Simulation summary

With r2SCAN+rVV10, we obtain for an isolated slab with 2 metal-atom layers built from bulk P42/nmc HfO₂ in the (001) orientation (indices based on a 3.6 × 3.6 × 5.2 Å unit cell, F substituted for 2 O per 25 Å² on each face, 2 F per O removed) (remark: not checked against measurements; the film left that phase as it relaxed, and what it became depends on the search; the k-mesh can miss a band edge) an ionisation energy (mean of both faces) of 8.04 eV, an electron affinity (mean of both faces) of 2.72 eV and a calculated band gap (counting any surface states) of 5.3 eV.
With one-shot HSE06 on r2SCAN+rVV10 orbitals and geometries, we obtain for an unsupported (100) nanosheet comprising 6 cationic layers of antipolar Pbca-ZrO₂ (Miller indices referred to a 10.1 × 5.3 × 5.1 Å cell, 2 NH₃ adsorbed per 27 Å² surface cell on each side) (remark: not checked against measurements; sensitive to the arrangement of H; the k-mesh can miss a band edge) an ionisation energy (mean of both faces) of 5.40 eV.